Computed values

At the PBEsol level, the band of the antisymmetric C-H stretch of CH3 bonded to C (2 modes per cell) at the reacting site after the step O-H* + Si(nPr)Cl3 → O-Si(nPr)Cl2* + HCl on amorphous SiO2 with 4.1 OH per nm² (1.5 nm² cell) (remark: not checked against measurements; one small patch, and a learned potential made the glass; the product may have lower forms) shows an IR band intensity per simulation cell (electric field along the surface normal) of 16 km/mol.
At the PBEsol level, the band of the umbrella of CH3 bonded to N (4 modes per cell) at the reacting site after the step Si-H* + HfCp(NMe2)3 → Si-Hf(C5H5)(NMe2)2* + HNMe2 on dimerized Si(100) slab (2×1 reconstruction, one terminal H per dimer atom) (cell area 1.2 nm²) (remark: not checked against measurements; the product may have lower forms) shows an IR band intensity per simulation cell (electric field along the surface normal) of 3.0 km/mol.